Simulation summary

Formula & Symmetry & Case & Method & Remark & E$_{surf}$ [J/m^2] \\
\hline
trigonal AlGaInAs$_{3}$ & P3m1, #156 & (11-20) face, 6.2 Å thick film & PET-MAD-S 1.6 (machine-learned potential) & - & 0.70 \\
cubic manganese ditelluride & Pa-3, #205 & (001) face, 6.3 Å thick film & SevenNet-l3i5 (machine-learned potential) & - & 0.24 \\
trigonal TiLi$_{2}$N$_{2}$ & P-3m1, #164 & (11-20) face, 6.1 Å thick film & LDA & doubtful: it includes the strain energy of another functional's geometry & 1.71 \\
monoclinic Zn$_{3}$CdS$_{2}$Se$_{2}$ & Cm, #8 & (010) face, 7.9 Å thick film & r2SCAN+D4 & - & 0.53 \\
CdHg2Zn2Te5 & I-4m2 & (100) surface, 6.7 Å film & PET-OMAD-S (machine-learned potential) & - & 0.25 \\
cubic Ba$_{2}$P & Fd-3m, #227 & (001) face, 9.8 Å thick film & r2SCAN+SOC & - & 0.32 \\
tetragonal tungsten hemiboride & I4/mcm, #140 & (101) face, 9.0 Å thick film & SevenNet-0 (machine-learned potential) & - & 3.36 \\
Hf3Ti2In3 & P63/mcm & (10-10) surface, 14.2 Å film & PET-OMat-S (machine-learned potential) & - & 1.48 \\
tetragonal Ga$_{2}$PtZr$_{2}$ & P4/mbm, #127 & (100) face, 9.7 Å thick film & MACE-MPA-0 (machine-learned potential) & - & 1.64 \\
hexagonal Al$_{2}$Pd$_{4}$YCa & P-6m2, #187 & (11-20) face, 4.3 Å thick film & HSE06 & doubtful: it includes the strain energy of another functional's geometry & 1.20 \\
tetragonal MoTiNb$_{2}$C$_{4}$ & I-4m2, #119 & (100) face, 4.4 Å thick film & HSE06 & doubtful: it includes the strain energy of another functional's geometry & 1.59 \\
Mg2Cd3S3Te2 & R3m & (11-20) surface, 6.4 Å film & r2SCAN & - & 0.38 \\
orthorhombic PtGeTe & Pca2$_{1}$, #29 & (010) face, 12.6 Å thick film & MACE-MPA-0 (machine-learned potential) & - & 0.40 \\
cotunnite plumbous chloride & - & (001) face, 10.0 Å thick film & r2SCAN & - & 0.32 \\
SrZn2 & P63/mmc & (10-10) surface, 10.0 Å film & HSEsol & doubtful: it includes the strain energy of another functional's geometry & 0.61 \\
orthorhombic CoTi$_{3}$Si$_{2}$ & Pnnm, #58 & (100) face, 12.6 Å thick film & r2SCAN & - & 2.29 \\
tetragonal Zn$_{4}$CdSSe$_{4}$ & I-4m2, #119 & (100) face, 6.0 Å thick film & r2SCAN+SOC & doubtful: it includes the strain energy of another functional's geometry & 0.45 \\
tetragonal CrW$_{4}$Ta$_{3}$ & P4/mmm, #123 & (110) face, 11.1 Å thick film & LDA & doubtful: it includes the strain energy of another functional's geometry & 3.48 \\
orthorhombic GaAg$_{6}$Au$_{5}$ & Immm, #71 & (001) face, 17.9 Å thick film & r2SCAN+SOC & doubtful: it includes the strain energy of another functional's geometry & 1.03 \\
hexagonal Sn$_{2}$CdMgK$_{4}$ & P-6m2, #187 & (11-20) face, 7.8 Å thick film & r2SCAN & - & 0.35 \\
rhombohedral Cd$_{2}$Mg$_{2}$S$_{3}$Te & R3m, #160 & (11-20) face, 6.3 Å thick film & PBEsol & - & 0.44 \\
hexagonal CuAuPt$_{2}$ & P6$_{3}$/mmc, #194 & (11-20) face, 6.9 Å thick film & HSE06 & doubtful: it includes the strain energy of another functional's geometry & 1.64 \\
tetragonal Cr$_{4}$Mo$_{3}$ & I4/mmm, #139 & (110) face, 4.2 Å thick film & HSE06 & doubtful: it includes the strain energy of another functional's geometry & 3.18 \\
Bi2AsSe & R-3m & (11-20) surface, 10.2 Å film & MACE-MPA-0 (machine-learned potential) & - & 0.28 \\
CeSb & Fm-3m & (001) surface, 9.4 Å film & HSE06 & doubtful: it includes the strain energy of another functional's geometry & 0.48 \\
TaMo10 & C2/m & (110) surface, 4.1 Å film & r2SCAN & - & 3.17 \\
orthorhombic Cu$_{2}$SiSe$_{3}$ & Cmc2$_{1}$, #36 & (100) face, 11.5 Å thick film & MACE-MPA-0 (machine-learned potential) & - & 0.20 \\
hexagonal Ni$_{3}$PtCo$_{3}$ & P6$_{3}$/m, #176 & (0001) face, 10.2 Å thick film & EAM (force field) & - & 2.11 \\
tetragonal Cu$_{3}$Ni & P4/mmm, #123 & (110) face, 8.8 Å thick film & HISS & doubtful: it includes the strain energy of another functional's geometry & 1.64 \\
tetragonal CuRu$_{2}$NbTa$_{2}$ & P4mm, #99 & (110) face, 8.5 Å thick film & HSE12s & doubtful: it includes the strain energy of another functional's geometry & 2.33 \\
orthorhombic ZnHg$_{2}$S$_{3}$ & Cmc2$_{1}$, #36 & (010) face, 7.0 Å thick film & HSE06 & - & 0.23 \\
hexagonal CoVSi & P6$_{3}$mc, #186 & (11-20) face, 7.7 Å thick film & r2SCAN & - & 2.77 \\